{"compound": "amorphous InGaZnO4 cooled from the melt at 270 K/ps", "system": "O atom (neighbours Ga at 1.99 Å (which has 5 O), In at 2.07 Å (5 O), In at 2.07 Å (4 O); 3.12 Å from the defect) at an O vacancy holding one H (charge +1; as H on metal; the missing O was bonded to 2 In, 1 Ga and 1 Zn; nearest metals In at 2.0 Å, Zn at 2.2 Å, In at 2.8 Å, Ga at 3.3 Å and Ga at 3.5 Å)", "method": "LAK ΔSCF on r2SCAN geometries", "remark": "not checked against measurements; a learned potential made the glass; includes a lasting rearrangement of the glass; without the cell's charged background, about 0.2 eV higher per unit of positive charge", "O 1s binding energy relative to the average for oxygen in the defect-free film [eV]": -0.08}